DFT results

We ran PBEsol+SOC on hexagonal thallium cobalt trichloride (No. 194) (under biaxial strain of -2.4% in the (101̄0) plane) and found that its density of states within about 0.2 eV of the Fermi level is 0.966 states/eV per atom, its largest spin moment on one atom is 2.341 μB and its largest orbital moment on one atom, in size is 0.217 μB.
We ran PET-OMAD-S+D3(BJ) (machine-learned potential) on monoclinic Bi₂BaO₄ (No. 12) (under biaxial strain of +2.4% in the (100) plane) (remark: without LO-TO splitting) and found that its highest zone-center phonon is 635 cm-1.
We ran hybrid DFT (HSE06) on monoclinic hafnium molybdate (No. 15) (under biaxial strain of -1% in the (001) plane) and found that its lowest optical phonon at the zone centre (negative if imaginary) is 68.89 cm⁻¹.
When GaWO4F (P4/nmm) is calculated with hybrid DFT (HSE06), the density is 6.004 g/cm³, the mean distance to the nearest neighbour is 1.808 Å, the lattice constant a is 6.770 Å, the lattice constant c is 4.062 Å and the mean distance from W to its 4 nearest neighbours is 1.764 Å.
We ran PET-OMat-S (machine-learned potential) on cubic Hf₄N (No. 221) (remark: without LO-TO splitting) and found that its highest zone-center phonon is 479 cm-1.
We ran HISS on orthorhombic Ni₆ZnTi (No. 65) and found that its calculated band gap is 0.00 eV.
We ran hybrid DFT (HSE06) on wurtzite-kesterite silver zinc tin sulfide (+1.5% (001) biaxial strain, out-of-plane dimension fixed) and found that its calculated band gap is 1.80 eV.
When orthorhombic PtV₂Si₂ (No. 71) is calculated with r2SCAN+rVV10, the density of states within about 0.2 eV of the Fermi level is 0.606 states/eV per atom.